Simulation summary

formula	system	functional	remark	sublimation entropy at 298 K and 1 bar [J/(mol K)]
solid Re(C7H11)(CO)3 (C7H11 has SMILES C=C(C)[CH-]C(=C)C)	hypothetical P21/m molecular crystal with 2 formula units in the primitive cell, packing taken from the Mn analog	rev-vdW-DF2	this method missed its lab check on differences between like compounds; probably too high, as the crystal has no thermal expansion or disorder	207
sublimation 1/3 Ag3(C5HF6N2)3(s) → AgC5F6HN2(g) (C5HF6N2 has SMILES FC(F)(F)c1cc(C(F)(F)F)[n-]n1)	ordered representation of a disordered molecular crystal, in space group P-1, primitive cell containing 2 formula units	rev-vdW-DF2	this method missed its lab check on differences between like compounds; probably too high, as the crystal has no thermal expansion or disorder; a very soft mode may overstate the entropy and pressure	241
solid Fe2(C3H6Se2)(CO)6 (C3H6Se2 has SMILES [Se-]CCC[Se-])	molecular crystal, space group P21, 2 formula units per primitive cell, an ordered model of a disordered crystal	rev-vdW-DF2	this method missed its lab check on differences between like compounds; probably too high, as the crystal has no thermal expansion or disorder	230
the sublimation In2(C8H18As)2(Et)4(s) → In2(C8H18As)2(Et)4(g) (C8H18As has SMILES CC(C)(C)[As-]C(C)(C)C)	molecular crystal, space group P2/c, 2 formula units per primitive cell	rev-vdW-DF2	this method missed its lab check on differences between like compounds; probably too high, as the crystal has no thermal expansion or disorder	262
sublimation Ag2(thd)2(PEt3)2(s) → Ag2(thd)2(PEt3)2(g)	crystalline molecular solid, P-1 symmetry, primitive-cell Z = 2	rev-vdW-DF2	this method missed its lab check on differences between like compounds; probably too high, as the crystal has no thermal expansion or disorder; a very soft mode may overstate the entropy and pressure	311
solid Pt(C10H5F7NO)2 (C10H5F7NO has SMILES [O-]C(=Cc1ccccn1)C(F)(F)C(F)(F)C(F)(F)F)	hypothetical P21/c molecular crystal with 2 formula units in the primitive cell, packing taken from the Pd analog	rev-vdW-DF2	this method missed its lab check on differences between like compounds; probably too high, as the crystal has no thermal expansion or disorder; a very soft mode may overstate the entropy and pressure	260
sublimation Fe2(StBu)2(NO)4(s) → Fe2(StBu)2(NO)4(g)	molecular solid crystallizing in C2/m, primitive cell containing 1 formula unit	rev-vdW-DF2	this method missed its lab check on differences between like compounds; probably too high, as the crystal has no thermal expansion or disorder	249